DFT results

gas-phase dissociative ionization e⁻ + Ru(CO)3(NMe3) → Ru(CO)3⁺ + NMe3 + 2 e⁻ by PBE0-D3(BJ)//ωB97X-D3(BJ) (remark: not checked against measurements) -> thermochemical threshold at 0 K 9.03 eV
gas-phase dissociative ionization e⁻ + BH(OMe) → BH + OCH3⁺ (rearranged) + 2 e⁻ by CCSD(T)//ωB97X-D3(BJ) (remark: not checked against measurements) -> thermochemical threshold at 0 K 12.13 eV
the gas-phase ion-pair formation e⁻ + HfCp2Br2 → HfCp2Br⁺ + Br⁻ + e⁻ by r2SCAN-D4//ωB97X-D3(BJ) (remark: not checked against measurements) -> thermochemical threshold at 0 K 6.61 eV
polar dissociation of gaseous SiF₃(NiPr₂) under electron impact (negative ion: SiF₃⁻, positive ion: rearranged NiPr₂⁺) by PBE0-D3(BJ)//ωB97X-D3(BJ) (remark: not checked against measurements) -> thermochemical threshold at 0 K 7.17 eV
the gas-phase ion-pair formation e⁻ + RhH(CO) → Rh(CO)⁺ + H⁻ + e⁻ by PBE0-D3(BJ)//ωB97X-D3(BJ) (remark: not checked against measurements) -> thermochemical threshold at 0 K 9.91 eV
the gas-phase dissociative ionization e⁻ + InOF → InF + O⁺ + 2 e⁻ by PBE0-D3(BJ)//ωB97X-D3(BJ) (remark: not checked against measurements) -> thermochemical threshold at 0 K 15.72 eV
gas-phase EI fragmentation pathway SnH₂I + e⁻ → SnH₂ + I⁺ + 2e⁻ by ωB97M-V//ωB97X-D3(BJ) (remark: not checked against measurements) -> thermochemical threshold at 0 K 11.96 eV
the gas-phase dissociative electron attachment e⁻ + SiCl2BrI → SiCl2I + Br⁻ by CCSD(T)//ωB97X-D3(BJ) (remark: not checked against measurements) -> thermochemical threshold at 0 K 0.52 eV
formation of the CClI₂⁺/I⁻ ion pair in electron collisions with free CClI₃ molecules by CCSD(T)//ωB97X-D3(BJ) (remark: not checked against measurements) -> thermochemical threshold at 0 K 6.25 eV
the gas-phase dissociative ionization e⁻ + AsOCl3 → AsOCl2 + Cl⁺ + 2 e⁻ by r2SCAN-D4//ωB97X-D3(BJ) (remark: not checked against measurements) -> thermochemical threshold at 0 K 15.77 eV
dissociative electron ionisation of isolated NbCl₅(CO) (products: NbCl₅, CO⁺, 2 e⁻) by r2SCAN-D4//ωB97X-D3(BJ) (remark: not checked against measurements) -> thermochemical threshold at 0 K 14.21 eV
gas-phase EI fragmentation pathway GaH₃(NH₃) + e⁻ → GaH₂(NH₃) + H⁺ + 2e⁻ by PBE0-D3(BJ)//ωB97X-D3(BJ) (remark: not checked against measurements) -> thermochemical threshold at 0 K 17.05 eV
gas-phase DEA reaction RuBr₂(CO)₄ + e⁻ → RuBr(CO)₄⁻ + Br by ωB97M-V//ωB97X-D3(BJ) (remark: not checked against measurements) -> thermochemical threshold at 0 K -0.01 eV
gas-phase dissociative electron attachment e⁻ + Si(SiMe3)F3 → SiF3 + SiMe3⁻ by PBE0-D3(BJ)//ωB97X-D3(BJ) (remark: not checked against measurements) -> thermochemical threshold at 0 K 2.91 eV
gas-phase negative ion formation via e⁻ + C₂H₅Cl → CH₃CHCl + H⁻, parent molecule: chloroethane by r2SCAN-D4//ωB97X-D3(BJ) (remark: not checked against measurements) -> thermochemical threshold at 0 K 3.18 eV
gas-phase ion-pair formation e⁻ + RuCpEt(CO) → RuCpEt⁻ + CO⁺ + e⁻ by PBE0-D3(BJ)//ωB97X-D3(BJ) (remark: not checked against measurements) -> thermochemical threshold at 0 K 15.96 eV
gas-phase DEA reaction SiF₃(NCO) + e⁻ → SiF₂(NCO)⁻ + F by PBE0-D3(BJ)//ωB97X-D3(BJ) (remark: not checked against measurements) -> thermochemical threshold at 0 K 4.28 eV
the gas-phase ion-pair formation e⁻ + CF3CH2CHF2 → CF3CH2⁻ + CHF2⁺ + e⁻, parent molecule: 1,1,1,3,3-pentafluoropropane by r2SCAN-D4//ωB97X-D3(BJ) (remark: not checked against measurements) -> thermochemical threshold at 0 K 11.19 eV
dissociative electron attachment to gas-phase IrI yielding I⁻ and Ir by CCSD(T)//ωB97X-D3(BJ) (remark: not checked against measurements) -> thermochemical threshold at 0 K -0.38 eV
gas-phase dissociative ionization e⁻ + ZnEt(nBu) → Zn(nBu)⁺ + C2H5 + 2 e⁻ by B2GP-PLYP-D3(BJ)//ωB97X-D3(BJ) (remark: not checked against measurements) -> thermochemical threshold at 0 K 9.52 eV
gas-phase dissociative ionization e⁻ + InH(OtBu) → InH + OtBu⁺ (rearranged) + 2 e⁻ by ωB97M-V//ωB97X-D3(BJ) (remark: not checked against measurements) -> thermochemical threshold at 0 K 7.73 eV
the gas-phase dissociative electron attachment e⁻ + AlHMe2 → AlMe2⁻ + H by ωB97M-V//ωB97X-D3(BJ) (remark: not checked against measurements) -> thermochemical threshold at 0 K 2.76 eV
gas-phase EI fragmentation pathway SbFCl + e⁻ → SbCl + F⁺ + 2e⁻ by r2SCAN-D4//ωB97X-D3(BJ) (remark: not checked against measurements) -> thermochemical threshold at 0 K 21.91 eV
gas-phase dissociative electron attachment e⁻ + Zn(OMe)2 → Zn(OMe) + OCH3⁻ by CCSD(T)//ωB97X-D3(BJ) (remark: not checked against measurements) -> thermochemical threshold at 0 K 2.17 eV
gas-phase ion-pair formation e⁻ + 1-C6H12 → CH3CH2CH2CHCHCH2⁺ + H⁻ + e⁻, parent molecule: 1-hexene by B2GP-PLYP-D3(BJ)//ωB97X-D3(BJ) (remark: not checked against measurements) -> thermochemical threshold at 0 K 10.16 eV
gas-phase ion-pair formation e⁻ + SiH2(NMe3) → SiH(NMe3)⁺ + H⁻ + e⁻ by ωB97M-V//ωB97X-D3(BJ) (remark: not checked against measurements) -> thermochemical threshold at 0 K 8.40 eV
dissociative electron ionisation of isolated AlH₂(PH₃) (products: AlH₂, PH₃⁺, 2 e⁻) by CCSD(T)//ωB97X-D3(BJ) (remark: not checked against measurements) -> thermochemical threshold at 0 K 10.38 eV
the gas-phase ion-pair formation e⁻ + Zn(OAc) → Zn⁺ + OAc⁻ + e⁻ by ωB97M-V//ωB97X-D3(BJ) (remark: not checked against measurements) -> thermochemical threshold at 0 K 8.29 eV
gas-phase dissociative electron attachment e⁻ + AlH(nBu) → AlH + nBu⁻ by CCSD(T)//ωB97X-D3(BJ) (remark: not checked against measurements) -> thermochemical threshold at 0 K 1.73 eV
gas-phase ion-pair formation e⁻ + Hf(OMe)4(PH3) → Hf(OMe)3(PH3)⁺ + OCH3⁻ + e⁻ by r2SCAN-D4//ωB97X-D3(BJ) (remark: not checked against measurements) -> thermochemical threshold at 0 K 7.90 eV
gas-phase ion-pair formation e⁻ + nOctSH → CH2CH2CH2CH2CH2CH2SH⁻ (rearranged) + C2H5⁺ + e⁻, parent molecule: 1-octanethiol by ωB97M-V//ωB97X-D3(BJ) (remark: not checked against measurements) -> thermochemical threshold at 0 K 9.17 eV
gas-phase dissociative electron attachment e⁻ + nPrNH2 → CH3CH2CH2NH + H⁻, parent molecule: propylamine by CCSD(T)//ωB97X-D3(BJ) (remark: not checked against measurements) -> thermochemical threshold at 0 K 3.48 eV